Relaxed structures from a DFT study of these cases:
- interstitial O in Cu3Al (Pmmn)
- interstitial O next to a vacancy of Al in Cu3Al (Pmmn)
- interstitial O next to a vacancy of Cu in Cu3Al (Pmmn)
- O at a vacancy of Cu near Cu on Al's site in Cu3Al (Pmmn)

They can include metastable forms and reference structures, such as a clean host or a free molecule. Learned potentials proposed many of the starting structures, and made any amorphous part.

A periodic cell (Al48Cu144O), relaxed in r2SCAN:
193
Lattice="0 -10.2791 -8.9549 0 -10.2791 8.9549 -12.5612 0 8.9549" pbc="T T T"
Cu -2.092 -10.255 -7.423
Al -4.189 -10.269 -5.959
Cu -0.001 -7.72 -5.974
Cu -2.093 -11.554 -5.201
Cu -2.093 -8.983 -5.205
Cu -4.189 -11.564 -3.732
Cu -4.184 -8.977 -3.735
Cu -0.001 -8.993 -3.736
Cu -2.094 -15.407 -2.985
Al -2.094 -12.845 -2.978
Cu -6.274 -10.274 -2.986
Cu -2.096 -10.273 -2.994
Al -2.093 -7.695 -2.976
Cu -2.08 -5.113 -2.969
Cu -0.013 -18.015 -1.509
Al -0.001 -15.433 -1.502
Cu -4.187 -12.847 -1.486
Al -8.37 -10.286 -1.501
Al -4.188 -10.275 -1.495
Al 0.001 -10.283 -1.499
Cu -4.191 -7.707 -1.486
Cu 0.001 -7.721 -1.493
Cu -2.095 -11.56 -0.75
Cu -2.096 -9.003 -0.751
Cu -2.098 -16.683 -0.726
Cu -6.273 -14.141 -0.732
Cu -2.093 -14.135 -0.741
Cu -6.275 -11.558 -0.735
Cu -6.285 -8.998 -0.737
Cu -6.281 -6.418 -0.736
Cu -2.1 -6.433 -0.729
Cu -2.094 -3.884 -0.704
Cu -0.016 -19.294 0.722
Cu -4.185 -16.709 0.737
Cu -0.003 -16.731 0.72
Cu -8.36 -14.133 0.744
Cu -4.187 -14.131 0.733
Cu 0 -14.145 0.728
Cu -8.374 -11.572 0.733
Cu -4.186 -11.567 0.737
Cu 0 -11.574 0.723
Cu -8.373 -8.994 0.738
Cu -4.192 -8.984 0.731
Cu -0.001 -8.983 0.719
Cu -8.38 -6.437 0.729
Cu -4.19 -6.421 0.735
Cu -4.193 -3.846 0.742
Cu 0.001 -3.877 0.791
Al -2.096 -17.968 1.516
Cu -6.274 -15.421 1.493
Cu -2.092 -15.408 1.497
Al -10.458 -12.857 1.505
Al -2.097 -12.852 1.477
Al -6.279 -12.847 1.499
Cu -10.466 -10.283 1.494
Cu -6.284 -10.279 1.484
Cu -2.102 -10.278 1.456
Al -10.476 -7.719 1.499
Al -6.284 -7.707 1.496
Al -2.096 -7.709 1.484
Cu -2.097 -5.156 1.505
Cu -6.288 -5.143 1.487
Al -2.095 -2.595 1.56
Cu -0.001 -12.873 2.945
Cu -4.188 -17.977 2.998
Al -8.371 -15.421 2.981
Al -4.179 -15.409 2.978
Cu -12.553 -12.85 3.022
Cu -8.371 -12.849 2.993
Cu -4.189 -12.845 2.983
Al -12.558 -10.276 3.001
Al -8.376 -10.281 2.978
Al -4.197 -10.271 2.972
Cu -8.381 -7.707 2.984
Cu -4.193 -7.699 2.978
Al -8.375 -5.141 2.972
Al -4.192 -5.13 2.977
Cu -4.192 -2.565 3.004
Cu -6.278 -19.274 3.748
Cu -6.275 -16.691 3.749
Cu -10.462 -14.144 3.746
Cu -6.282 -14.134 3.74
Cu -10.468 -11.561 3.74
Cu -6.281 -11.556 3.744
Cu -2.101 -11.547 3.699
Cu -10.468 -8.997 3.744
Cu -6.295 -8.995 3.733
Cu -2.095 -8.972 3.686
Cu -10.469 -6.419 3.74
Cu -6.284 -6.417 3.74
Cu -2.098 -6.417 3.743
Cu -6.28 -3.86 3.743
Cu -6.277 -1.279 3.742
Cu -2.09 -16.676 3.757
Cu -2.078 -14.113 3.756
Cu -2.093 -3.866 3.758
Cu -8.372 -19.27 5.213
Cu -8.373 -16.71 5.213
Cu -4.18 -16.693 5.222
Cu -12.558 -14.125 5.229
Cu -8.369 -14.13 5.215
Cu -4.206 -14.132 5.206
Cu -12.56 -11.568 5.228
Cu -8.38 -11.57 5.212
Cu -4.193 -11.565 5.209
Cu -8.382 -8.987 5.21
Cu -4.238 -8.955 5.193
Cu 0 -8.965 5.181
Cu -12.556 -6.445 5.204
Cu -8.376 -6.43 5.208
Cu -4.194 -6.417 5.21
Cu -8.364 -3.854 5.208
Cu -4.189 -3.848 5.217
Cu -8.351 -1.287 5.209
Cu -2.223 -10.098 5.862
Al -10.465 -17.991 5.972
Al -6.278 -17.983 5.977
Cu -10.463 -15.421 5.963
Cu -6.285 -15.416 5.971
Al -10.467 -12.853 5.972
Al -2.148 -12.858 5.97
Al -6.285 -12.842 5.979
Cu -10.468 -10.281 5.963
Cu -6.303 -10.276 5.961
Al -10.468 -7.71 5.976
Al -6.294 -7.704 5.981
Al -2.097 -7.657 5.968
Cu -10.462 -5.142 5.968
Cu -6.278 -5.14 5.967
Al -10.413 -2.568 5.974
Al -6.275 -2.571 5.977
O -1.047 -11.564 6.716
Cu -8.369 -17.991 7.461
Al -8.377 -15.424 7.456
Al -4.19 -15.416 7.461
Cu -12.559 -12.855 7.471
Cu -8.38 -12.854 7.464
Cu -4.192 -12.846 7.472
Al -8.38 -10.278 7.455
Al -4.242 -10.281 7.459
Cu -8.376 -7.709 7.465
Cu -4.193 -7.707 7.465
Al -12.558 -5.192 7.464
Al -8.361 -5.145 7.451
Al -4.187 -5.139 7.456
Cu -8.352 -2.573 7.471
Cu -12.432 -2.751 7.57
Cu -10.448 -19.275 8.226
Cu -10.474 -16.714 8.211
Cu -10.471 -14.151 8.212
Cu -6.283 -14.137 8.219
Cu -10.466 -11.564 8.209
Cu -6.304 -11.562 8.224
Cu -10.466 -9.001 8.215
Cu -6.291 -8.995 8.224
Cu -2.111 -8.972 8.227
Cu -10.46 -6.432 8.223
Cu -6.279 -6.419 8.224
Cu -10.417 -3.894 8.239
Cu -10.462 -1.284 8.223
Cu -2.208 -11.565 8.43
Cu -8.376 -14.133 9.684
Cu -8.378 -11.57 9.691
Cu -4.237 -11.567 9.73
Cu -8.374 -8.989 9.689
Cu -4.189 -8.985 9.698
Cu -12.557 -6.432 9.689
Cu -8.371 -6.431 9.692
Cu -12.554 -1.302 9.733
Cu -10.467 -15.43 10.434
Al -10.465 -12.859 10.437
Cu -10.463 -10.284 10.428
Cu -6.287 -10.274 10.447
Al -6.291 -12.856 10.459
Al -10.463 -7.719 10.455
Al -6.279 -7.708 10.46
Cu -10.462 -5.15 10.455
Al -12.559 -15.439 11.916
Cu -8.368 -12.854 11.94
Al -12.56 -10.254 11.872
Al -8.363 -10.272 11.928
Cu -12.558 -7.693 11.927
Cu -8.367 -7.706 11.945
Al -12.559 -5.14 11.949
Cu -10.466 -14.142 12.689
Cu -10.418 -11.561 12.657
Cu -10.462 -9.003 12.69
Cu -10.465 -6.428 12.697
Cu -12.446 -11.563 13.957
Cu -12.544 -14.156 14.16
Cu -12.555 -6.415 14.161
Cu -10.462 -10.282 14.915
Al -12.507 -10.27 16.417

A periodic cell (Al48Cu144O), relaxed in r2SCAN:
193
Lattice="0 -10.2791 -8.9549 0 -10.2791 8.9549 -12.5612 0 8.9549" pbc="T T T"
Cu -0.005 -12.844 -5.97
Cu -0.006 -7.71 -5.961
Cu -2.09 -11.554 -5.213
Cu -2.096 -8.998 -5.211
Cu -0.006 -14.123 -3.745
Cu -4.184 -11.568 -3.739
Cu -0.005 -11.56 -3.749
Cu -4.185 -8.991 -3.742
Cu -0.002 -8.985 -3.741
Cu -0.005 -6.43 -3.727
Al -2.097 -12.847 -2.978
Cu -6.276 -10.27 -2.978
Cu -2.093 -10.277 -2.988
Al -2.097 -7.709 -2.973
Cu -0.003 -17.993 -1.487
Al -0.018 -15.412 -1.504
Cu -4.184 -12.848 -1.483
Cu -0.01 -12.839 -1.497
Al -8.374 -10.274 -1.492
Al -4.189 -10.279 -1.498
Al -0.001 -10.277 -1.498
Cu -4.192 -7.712 -1.488
Cu -0.005 -7.71 -1.479
Al -0.001 -5.137 -1.498
Cu -0.004 -2.564 -1.481
Cu -2.092 -16.696 -0.731
Cu -6.279 -14.14 -0.741
Cu -2.094 -14.137 -0.733
Cu -6.278 -11.557 -0.732
Cu -2.094 -11.556 -0.735
Cu -6.284 -8.996 -0.721
Cu -2.093 -8.999 -0.736
Cu -6.3 -6.423 -0.727
Cu -2.098 -6.418 -0.734
Cu -2.098 -3.86 -0.733
Al -8.479 -6.735 0.623
Cu -0.006 -19.278 0.736
Cu -4.184 -16.708 0.735
Cu -8.375 -14.139 0.73
Cu -4.181 -14.135 0.736
Cu -0.006 -14.117 0.732
Cu -8.373 -11.604 0.743
Cu -4.179 -11.578 0.737
Cu -0.003 -11.561 0.733
Cu -4.167 -9.008 0.731
Cu -0.006 -8.985 0.739
Cu -4.186 -6.442 0.732
Cu -0.007 -6.425 0.737
Cu -0.008 -3.851 0.735
Cu -4.188 -3.843 0.736
Cu -0.005 -1.291 0.738
Cu -8.366 -9.104 0.772
Al -2.094 -17.989 1.5
Cu -6.275 -15.422 1.479
Cu -2.086 -15.422 1.491
Al -10.472 -12.852 1.49
Al -6.275 -12.865 1.492
Al -2.09 -12.851 1.5
Cu -10.476 -10.296 1.501
Cu -6.264 -10.318 1.503
Cu -2.089 -10.282 1.492
Cu -10.518 -7.763 1.535
Al -2.093 -7.709 1.501
O -8.436 -5.229 1.514
Cu -6.204 -5.148 1.504
Cu -2.106 -5.14 1.492
Al -2.097 -2.57 1.499
Al -6.196 -7.785 1.557
Cu -4.184 -17.99 2.987
Al -8.375 -15.421 2.955
Al -4.18 -15.422 2.976
Al -0.011 -15.425 2.997
Cu -8.375 -12.862 2.977
Cu -4.179 -12.853 2.988
Cu -0.012 -12.846 2.998
Al -12.56 -10.268 2.973
Al -8.371 -10.319 2.997
Al -4.18 -10.281 2.981
Al -0.001 -10.282 2.98
Cu -8.367 -7.784 3.011
Cu -4.153 -7.715 3.015
Cu -0.003 -7.709 2.99
Al -4.18 -5.142 2.999
Al -0.008 -5.136 2.976
Cu -4.173 -2.564 2.998
Al -8.366 -5.121 3.269
Cu -6.277 -19.266 3.747
Cu -6.274 -16.697 3.729
Cu -2.094 -16.703 3.747
Cu -10.478 -14.142 3.72
Cu -6.272 -14.145 3.726
Cu -2.093 -14.141 3.745
Cu -10.474 -11.575 3.743
Cu -6.27 -11.581 3.744
Cu -2.095 -11.56 3.746
Cu -10.468 -9.014 3.741
Cu -2.085 -9.004 3.748
Cu -10.484 -6.449 3.748
Cu -2.087 -6.418 3.75
Cu -2.094 -3.855 3.744
Cu -6.266 -3.842 3.748
Cu -6.268 -9.035 3.775
Cu -6.267 -6.451 3.756
Cu -6.278 -1.26 3.76
Cu -8.375 -19.259 5.202
Cu -8.376 -16.703 5.17
Cu -4.185 -16.711 5.212
Cu -8.376 -14.124 5.161
Cu -4.185 -14.129 5.212
Cu -0.001 -14.13 5.223
Cu -8.373 -11.576 5.203
Cu -4.182 -11.568 5.213
Cu -0.001 -11.57 5.218
Cu -8.375 -9.019 5.23
Cu -4.179 -8.993 5.225
Cu -0.002 -8.992 5.214
Cu -4.187 -6.431 5.228
Cu -0.002 -6.428 5.215
Cu -4.188 -3.85 5.222
Cu -8.375 -1.257 5.237
Cu -8.378 -6.492 5.257
Cu -8.377 -3.79 5.278
Cu -10.486 -15.416 5.933
Cu -6.269 -15.422 5.944
Al -10.477 -17.987 5.951
Al -6.272 -17.986 5.969
Cu -2.094 -15.419 5.968
Al -10.478 -12.852 5.959
Al -6.273 -12.856 5.963
Al -2.092 -12.851 5.979
Cu -10.474 -10.288 5.966
Cu -6.274 -10.296 5.983
Cu -2.09 -10.281 5.97
Al -10.477 -7.725 5.987
Al -6.272 -7.726 5.996
Al -2.094 -7.708 5.982
Cu -10.461 -5.141 5.951
Cu -6.292 -5.142 5.957
Cu -2.098 -5.137 5.966
Al -10.478 -2.552 5.994
Al -6.272 -2.559 5.988
Al -8.379 -15.371 7.345
Cu -8.377 -17.988 7.387
Cu -8.376 -12.802 7.384
Al -4.185 -15.424 7.452
Cu -4.182 -12.847 7.463
Al -8.375 -10.26 7.452
Al -4.186 -10.282 7.463
Cu -8.377 -7.709 7.476
Cu -4.182 -7.712 7.476
Al -8.375 -5.14 7.462
Al -4.19 -5.14 7.456
Cu -8.375 -2.561 7.483
Cu -10.456 -19.246 8.242
Cu -10.502 -16.694 8.181
Cu -10.493 -14.136 8.193
Cu -6.262 -14.142 8.198
Cu -10.467 -11.567 8.225
Cu -6.283 -11.568 8.23
Cu -2.093 -11.557 8.221
Cu -10.472 -9.005 8.222
Cu -6.278 -9.005 8.229
Cu -2.092 -8.999 8.22
Cu -10.473 -6.417 8.21
Cu -6.279 -6.421 8.216
Cu -10.472 -3.854 8.214
Cu -10.468 -1.261 8.227
Cu -8.371 -13.818 9.519
Cu -12.559 -16.729 9.689
Cu -4.185 -11.565 9.691
Cu -8.376 -11.464 9.703
Cu -8.375 -8.963 9.694
Cu -4.181 -8.987 9.693
Cu -8.375 -6.426 9.684
Cu -2.098 -10.28 10.445
Al -10.472 -7.698 10.444
Cu -10.476 -5.138 10.43
Cu -10.582 -15.425 10.459
Al -10.487 -12.812 10.481
Al -6.265 -12.817 10.483
Cu -10.48 -10.254 10.452
Cu -6.269 -10.258 10.456
Al -6.277 -7.701 10.452
Al -8.373 -10.253 11.944
Al -4.186 -10.279 11.935
Cu -8.376 -7.7 11.933
Cu -8.376 -12.806 11.976
Cu -10.483 -14.11 12.711
Cu -10.47 -11.534 12.713
Cu -10.473 -8.986 12.694
Cu -10.477 -6.416 12.675
Cu -10.473 -10.263 14.934
Al -12.555 -10.273 16.418

A periodic cell (Al47Cu144O), relaxed in r2SCAN:
192
Lattice="0 -10.2791 -8.9549 0 -10.2791 8.9549 -12.5612 0 8.9549" pbc="T T T"
Cu -2.08 -10.255 -7.442
Al -4.182 -10.275 -5.97
Cu -2.089 -11.554 -5.206
Cu -2.089 -8.99 -5.211
Cu -4.185 -11.566 -3.737
Cu -4.182 -8.982 -3.74
Cu 0.001 -8.994 -3.734
Cu -2.088 -15.412 -2.986
Al -2.093 -12.847 -2.98
Cu -6.274 -10.276 -2.988
Cu -2.094 -10.277 -2.991
Al -2.092 -7.705 -2.978
Cu -2.078 -5.132 -2.97
Cu -0.008 -18.047 -1.5
Al 0 -15.439 -1.501
Cu -4.184 -12.849 -1.486
Al -8.37 -10.277 -1.499
Al -4.188 -10.277 -1.496
Cu -4.188 -7.707 -1.486
Cu 0.001 -7.709 -1.487
Cu -2.09 -16.692 -0.73
Cu -6.271 -14.143 -0.732
Cu -2.089 -14.139 -0.74
Cu -6.275 -11.558 -0.735
Cu -2.093 -11.561 -0.745
Cu -6.284 -8.996 -0.735
Cu -2.093 -9.003 -0.745
Cu -6.282 -6.422 -0.733
Cu -2.096 -6.432 -0.728
Cu -2.1 -3.881 -0.705
Cu -0.01 -19.304 0.703
Cu -4.184 -16.71 0.734
Cu 0 -16.734 0.719
Cu -8.371 -14.125 0.736
Cu -4.183 -14.131 0.734
Cu 0.001 -14.143 0.733
Cu -8.362 -11.568 0.741
Cu -4.183 -11.568 0.738
Cu 0.001 -11.574 0.736
Cu -8.379 -8.992 0.732
Cu -4.188 -8.985 0.734
Cu 0.001 -8.981 0.731
Cu -8.379 -6.437 0.732
Cu -4.187 -6.424 0.737
Cu -4.191 -3.847 0.741
Cu 0 -3.85 0.761
Al -2.086 -17.981 1.507
Cu -6.28 -15.419 1.49
Cu -2.091 -15.417 1.493
Al -2.093 -12.855 1.482
Al -10.465 -12.846 1.499
Al -6.276 -12.849 1.5
Cu -10.473 -10.279 1.471
Cu -6.281 -10.276 1.485
Cu -2.094 -10.277 1.468
Al -10.481 -7.725 1.487
Al -6.28 -7.71 1.501
Al -2.094 -7.706 1.494
Cu -6.286 -5.143 1.489
Cu -2.093 -5.145 1.503
Al -2.089 -2.571 1.531
Cu -4.183 -17.982 2.991
Al -8.376 -15.421 2.977
Al -4.184 -15.416 2.972
Cu -0.002 -12.857 2.979
Cu -12.555 -12.848 3.016
Cu -8.377 -12.849 2.991
Cu -4.189 -12.848 2.987
Al -12.557 -10.273 2.988
Al -8.378 -10.277 2.975
Al -4.194 -10.273 2.973
Cu -12.559 -7.714 2.994
Cu -8.38 -7.707 2.982
Cu -4.187 -7.705 2.987
Al -8.373 -5.139 2.975
Al -4.188 -5.135 2.978
Cu -4.184 -2.566 2.993
Cu -6.272 -19.277 3.741
Cu -6.279 -16.694 3.749
Cu -10.467 -14.142 3.745
Cu -6.29 -14.138 3.739
Cu -2.081 -14.129 3.742
Cu -10.472 -11.557 3.737
Cu -6.289 -11.558 3.738
Cu -2.102 -11.548 3.702
Cu -10.471 -8.998 3.736
Cu -6.285 -8.998 3.74
Cu -2.088 -8.982 3.715
Cu -10.468 -6.42 3.737
Cu -6.281 -6.418 3.742
Cu -2.093 -6.417 3.746
Cu -6.277 -3.858 3.742
Cu -2.09 -3.861 3.75
Cu -6.271 -1.279 3.738
Cu -2.089 -16.687 3.751
Cu -8.361 -19.264 5.21
Cu -8.379 -16.711 5.215
Cu -4.181 -16.699 5.218
Cu -12.559 -14.123 5.226
Cu -8.378 -14.134 5.215
Cu -4.228 -14.146 5.199
Cu -12.559 -11.565 5.225
Cu -8.384 -11.57 5.21
Cu -4.204 -11.562 5.206
Cu -8.382 -8.986 5.207
Cu -4.199 -8.981 5.209
Cu -12.555 -6.443 5.213
Cu -8.374 -6.429 5.21
Cu -4.187 -6.428 5.213
Cu -8.361 -3.851 5.211
Cu -4.184 -3.851 5.214
Cu -8.346 -1.287 5.21
Al -2.202 -12.918 5.934
Cu -2.13 -10.118 5.93
Al -10.475 -18 5.984
Al -6.276 -17.985 5.978
Cu -10.47 -15.425 5.969
Cu -6.292 -15.42 5.977
Al -10.469 -12.852 5.973
Al -6.294 -12.845 5.977
Cu -10.468 -10.28 5.963
Cu -6.303 -10.277 5.96
Al -10.467 -7.71 5.974
Al -6.283 -7.711 5.978
Al -2.082 -7.675 5.977
Cu -10.464 -5.138 5.964
Cu -6.277 -5.142 5.969
Al -10.415 -2.561 5.977
Al -6.269 -2.572 5.976
O -1.14 -11.664 6.658
Cu -8.377 -17.993 7.462
Al -8.383 -15.426 7.46
Al -4.19 -15.416 7.46
Cu -12.559 -12.853 7.472
Cu -8.382 -12.854 7.466
Cu -4.205 -12.848 7.474
Al -12.56 -10.279 7.461
Al -8.379 -10.277 7.455
Al -4.23 -10.281 7.455
Cu -8.377 -7.706 7.465
Cu -4.193 -7.707 7.466
Al -12.559 -5.146 7.462
Al -8.372 -5.137 7.453
Al -4.181 -5.142 7.455
Cu -12.44 -2.63 7.546
Cu -8.346 -2.57 7.469
Cu -10.504 -19.301 8.205
Cu -10.476 -16.717 8.215
Cu -10.473 -14.148 8.218
Cu -6.29 -14.14 8.223
Cu -10.467 -11.562 8.214
Cu -6.302 -11.561 8.223
Cu -10.467 -8.997 8.217
Cu -6.29 -8.996 8.223
Cu -2.101 -8.97 8.234
Cu -10.466 -6.418 8.217
Cu -6.282 -6.418 8.222
Cu -10.447 -3.862 8.225
Cu -10.451 -1.265 8.223
Cu -2.125 -11.518 8.373
Cu -8.378 -14.13 9.69
Cu -8.379 -11.57 9.694
Cu -4.202 -11.567 9.7
Cu -8.375 -8.99 9.692
Cu -4.192 -8.987 9.695
Cu -12.558 -6.421 9.686
Cu -8.373 -6.43 9.689
Cu -12.542 -1.271 9.718
Cu -10.466 -15.429 10.438
Al -10.469 -12.854 10.449
Cu -10.466 -10.281 10.437
Cu -6.28 -10.278 10.444
Cu -10.466 -5.14 10.447
Al -6.283 -12.851 10.457
Al -10.464 -7.71 10.452
Al -6.281 -7.707 10.459
Al -12.558 -15.435 11.914
Cu -8.374 -12.848 11.946
Al -12.556 -10.263 11.909
Al -8.368 -10.275 11.933
Cu -12.558 -7.694 11.931
Cu -8.371 -7.707 11.945
Al -12.559 -5.134 11.935
Cu -10.465 -14.14 12.695
Cu -10.445 -11.554 12.687
Cu -10.464 -8.998 12.696
Cu -10.468 -6.425 12.699
Cu -12.545 -14.16 14.149
Cu -12.457 -11.529 14.064
Cu -12.544 -8.96 14.158
Cu -12.555 -6.411 14.156
Cu -10.456 -10.269 14.93

A periodic cell (Al48Cu143O), relaxed in r2SCAN:
192
Lattice="0 -10.2791 -8.9549 0 -10.2791 8.9549 -12.5612 0 8.9549" pbc="T T T"
Cu -2.101 -10.279 -7.45
Cu -0.001 -7.724 -5.973
Cu -0.006 -12.854 -5.925
Al -0.005 -10.274 -5.938
Cu -2.094 -11.559 -5.211
Cu -2.097 -8.992 -5.205
Cu -0.003 -14.134 -3.721
Cu -4.185 -11.567 -3.74
Cu -0.002 -11.569 -3.718
Cu -4.184 -8.98 -3.74
Cu -0.001 -8.987 -3.73
Cu -0.004 -6.439 -3.748
Al -2.096 -12.852 -2.982
Cu -6.269 -10.278 -2.99
Cu -2.094 -10.274 -2.991
Al -2.093 -7.696 -2.977
Al 0 -15.444 -1.503
Cu -4.183 -12.851 -1.49
Cu -0.003 -12.854 -1.483
Al -8.341 -10.289 -1.494
Al -4.184 -10.272 -1.499
Al -0.002 -10.269 -1.495
Cu -4.183 -7.7 -1.486
Cu -0.001 -7.681 -1.495
Cu -2.088 -16.724 -0.75
Cu -2.091 -14.152 -0.747
Cu -6.275 -14.138 -0.733
Cu -6.263 -11.561 -0.731
Cu -2.096 -11.558 -0.748
Cu -6.276 -8.997 -0.731
Cu -2.093 -8.986 -0.743
Cu -6.28 -6.419 -0.732
Cu -2.086 -6.398 -0.738
Cu -2.075 -3.833 -0.73
Cu -4.183 -16.718 0.73
Cu -4.185 -14.132 0.73
Cu 0 -14.148 0.721
Cu -4.184 -11.567 0.735
Cu -0.001 -11.569 0.722
Cu -8.377 -8.988 0.743
Cu -4.187 -8.985 0.735
Cu 0 -8.966 0.719
Cu -8.375 -6.433 0.738
Cu -4.183 -6.422 0.734
Cu -0.001 -6.399 0.725
Cu -4.191 -3.847 0.741
Cu -8.354 -14.13 0.757
Cu -8.335 -11.571 0.772
Cu -0.014 -1.299 0.807
Al -2.087 -17.998 1.5
Cu -6.27 -15.425 1.492
Cu -2.097 -15.431 1.47
Al -6.268 -12.852 1.506
Al -2.097 -12.854 1.477
Cu -10.47 -10.264 1.532
Cu -6.277 -10.273 1.491
Cu -2.096 -10.276 1.472
Al -10.468 -7.698 1.511
Al -6.28 -7.706 1.504
Al -2.096 -7.704 1.494
Cu -6.285 -5.141 1.493
Cu -2.09 -5.132 1.488
Al -2.095 -2.573 1.504
Al -10.47 -12.874 1.56
Al -0.003 -15.45 2.933
Cu 0 -12.872 2.937
Al -0.004 -10.259 2.923
Cu -4.182 -17.984 2.988
Al -8.37 -15.419 2.985
Al -4.185 -15.418 2.974
Cu -4.191 -12.852 2.986
Cu -8.372 -12.847 3.008
Al -8.373 -10.272 2.997
Al -4.195 -10.275 2.974
Cu -8.375 -7.699 2.997
Cu -4.191 -7.706 2.989
Cu -0.004 -7.694 2.974
Al -8.383 -5.131 2.978
Al -4.187 -5.14 2.978
Al -0.004 -5.135 2.99
Cu -4.19 -2.568 2.994
Cu -6.277 -19.276 3.742
Cu -6.275 -16.698 3.747
Cu -2.09 -16.69 3.744
Cu -6.283 -14.139 3.744
Cu -2.099 -14.136 3.728
Cu -6.285 -11.558 3.743
Cu -2.132 -11.563 3.713
Cu -6.281 -8.996 3.748
Cu -2.097 -9.004 3.737
Cu -6.288 -6.413 3.75
Cu -2.096 -6.426 3.739
Cu -6.28 -3.857 3.741
Cu -2.097 -3.864 3.744
Cu -10.469 -14.15 3.763
Cu -10.469 -11.556 3.758
Cu -10.469 -8.983 3.75
Cu -10.473 -6.397 3.757
Cu -6.289 -1.28 3.751
Cu -0.089 -11.572 5.02
Cu -0.025 -14.176 5.143
Cu -8.353 -19.262 5.206
Cu -8.371 -16.712 5.216
Cu -4.176 -16.697 5.216
Cu -8.372 -14.133 5.223
Cu -4.195 -14.126 5.208
Cu -8.373 -11.565 5.225
Cu -4.208 -11.57 5.209
Cu -8.379 -8.974 5.22
Cu -4.186 -8.999 5.214
Cu -0.004 -8.99 5.198
Cu -8.389 -6.409 5.224
Cu -4.186 -6.434 5.212
Cu -0.006 -6.429 5.209
Cu -8.362 -3.853 5.208
Cu -4.191 -3.851 5.214
Cu -8.395 -1.302 5.222
Al -10.468 -17.968 5.974
Al -6.273 -17.987 5.983
Cu -10.467 -15.419 5.972
Cu -6.281 -15.422 5.97
Cu -2.079 -15.391 5.978
Al -6.282 -12.851 5.98
Al -10.467 -12.849 5.978
Al -2.11 -12.847 6.002
Cu -10.467 -10.271 5.963
Cu -6.29 -10.273 5.969
Cu -2.094 -10.304 5.974
Al -10.47 -7.691 5.979
Al -6.285 -7.704 5.978
Al -2.097 -7.723 5.969
Cu -10.497 -5.106 5.998
Cu -6.274 -5.139 5.972
Cu -2.097 -5.146 5.961
Al -10.464 -2.618 6.011
Al -6.282 -2.565 5.981
Cu -12.554 -18.045 7.446
Cu -8.372 -17.993 7.469
Al -8.373 -15.423 7.46
Al -4.184 -15.41 7.456
Cu -4.196 -12.851 7.474
Cu -8.373 -12.85 7.471
Al -0.056 -10.375 7.467
Al -8.376 -10.275 7.461
Al -4.199 -10.285 7.454
Cu -8.373 -7.707 7.471
Cu -4.192 -7.716 7.461
Al -12.556 -5.057 7.45
Al -8.364 -5.142 7.459
Al -4.184 -5.146 7.456
Cu -8.372 -2.576 7.478
Cu -10.466 -19.279 8.221
Cu -10.465 -16.699 8.223
Cu -10.468 -14.142 8.211
Cu -6.282 -14.141 8.223
Cu -10.468 -11.561 8.204
Cu -6.286 -11.559 8.221
Cu -2.116 -11.567 8.249
Cu -10.47 -8.998 8.205
Cu -6.28 -8.998 8.222
Cu -2.105 -9.012 8.225
Cu -10.47 -6.428 8.227
Cu -6.279 -6.421 8.223
Cu -10.433 -3.905 8.284
Cu -10.378 -1.302 8.416
Cu -12.55 -19.312 9.675
Cu -12.56 -16.747 9.665
Cu -8.373 -14.131 9.688
Cu -8.377 -11.567 9.692
Cu -4.202 -11.568 9.701
Cu -8.374 -8.983 9.689
Cu -4.188 -8.997 9.694
Cu -8.377 -6.422 9.693
Cu -12.555 -3.828 9.69
Cu -10.467 -15.414 10.442
Al -10.465 -12.852 10.432
Cu -10.464 -10.278 10.415
Cu -6.287 -10.277 10.446
Al -10.469 -7.709 10.445
Al -6.285 -12.848 10.457
Al -6.281 -7.709 10.457
Cu -10.469 -5.154 10.472
Cu -8.375 -12.849 11.939
Al -8.373 -10.28 11.932
Al -4.193 -10.278 11.94
Cu -8.375 -7.709 11.942
Cu -10.483 -14.118 12.707
Cu -10.466 -11.56 12.67
Cu -10.474 -8.992 12.663
Cu -10.469 -6.428 12.705
Cu -10.403 -10.171 14.858
O -11.618 -11.74 15.746
